Si5C3Ge2 [Imm2], +2% (001) biaxial strain by r2SCAN => volume 14 Å³/atom